DFT-r2SCAN gives Sc6CuAuIn4 (I4/mmm) (-3% biaxial strain in the (001) plane) a lowest optical phonon at the zone centre (negative if imaginary) of 32.83 cm⁻¹.
PET-OMat-S (machine-learned potential) gives strontium disilicide (P-3m1) a lowest optical phonon at the zone centre (negative if imaginary) of 152.8 cm⁻¹.
PET-OMAD-S+D3(BJ) (machine-learned potential) gives NS2O (P-1) (at 2 GPa) a lowest optical phonon at the zone centre (negative if imaginary) of 50.02 cm⁻¹.
DFT-r2SCAN gives NbGa (Cmcm) a lowest optical phonon at the zone centre (negative if imaginary) of 94.23 cm⁻¹.
DFT-PBEsol predicts that zincblende cadmium selenide (F-43m) ((110)-plane biaxial strain: -3%, cell clamped out of plane) has a lowest optical phonon at the zone centre (negative if imaginary) of 183.8 cm⁻¹.
LDA+SOC gives Fr2KYI6 (Fm-3m) a lowest optical phonon at the zone centre (negative if imaginary) of -26.28 cm⁻¹.
DFT-r2SCAN predicts that MgHfN2 (R-3m) (at 10 GPa) has a lowest optical phonon at the zone centre (negative if imaginary) of 184.3 cm⁻¹.
DFT-r2SCAN gives VPt3 (Pm-3m) (+2% uniaxial strain along [111]) a lowest optical phonon at the zone centre (negative if imaginary) of 106.7 cm⁻¹.
DFT-PBEsol predicts that Au3Ag4 (Immm) (+2.4% uniaxial strain along [010]) has a lowest optical phonon at the zone centre (negative if imaginary) of 32.59 cm⁻¹.
DFT-r2SCAN predicts that CaLa2SnO6 (R3) has a lowest optical phonon at the zone centre (negative if imaginary) of 80.35 cm⁻¹, a mean electronic relative permittivity of 4.139, a long-wavelength refractive index (mean over directions) of 2.034 and a birefringence (extraordinary less ordinary index) of -0.077.
SevenNet-l3i5+D3(BJ) (machine-learned potential) gives Sr2Ca4TeSe5 (C2) a lowest optical phonon at the zone centre (negative if imaginary) of 75.63 cm⁻¹.
HSE06+D3(BJ) gives PtS2Cl6 (P-1) (at 8 GPa) a lowest optical phonon at the zone centre (negative if imaginary) of 79.16 cm⁻¹.
PET-OMat-S (machine-learned potential) gives Ag2InSnSb2 (R3m) (under uniaxial strain of -2.25% in the [0001] direction, other dimensions fixed) a lowest optical phonon at the zone centre (negative if imaginary) of 27.25 cm⁻¹.
DFT-r2SCAN gives scheelite LuNbO4 (I41/a) a lowest optical phonon at the zone centre (negative if imaginary) of 106.0 cm⁻¹, a mean electronic relative permittivity of 4.590, a long-wavelength refractive index (mean over directions) of 2.143 and a birefringence (extraordinary less ordinary index) of -0.078.
HSE06+D3(BJ) gives InSiTe2S (C2) (at 1 GPa) a lowest optical phonon at the zone centre (negative if imaginary) of 35.72 cm⁻¹.
DFT-PBEsol gives Nb2AuC (P6_3/mmc) a lowest optical phonon at the zone centre (negative if imaginary) of 58.84 cm⁻¹.